Simulation summary

Calculations on Bi4Fe3O12 [I-43d, No. 220] (double counting: following, bands: pbesol, kelvin: 600) with PBEsol+DMFT at 600 K yield a magnetic-ion contribution to the states at the poorer edge of that gap of 37 %.